PBEsol predicts that Mn(Mo) (8-fold site) in Co1 Mo3 V4 in P4/mmm (site fraction 1/12) has a cell length a of 3.003 Å, a c of 11.80 Å, a mean dopant-site bond length (CN = 8) of 2.581 Å and a relative change in volume per atom of -1.122 %.

r2SCAN gives Au substituting for Pt in A15 Mo3Pt in Pm-3n (1 in 8) a cell length a of 4.990 Å, a mean dopant-site bond length (CN = 12) of 2.805 Å and a relative change in volume per atom of 0.306 %.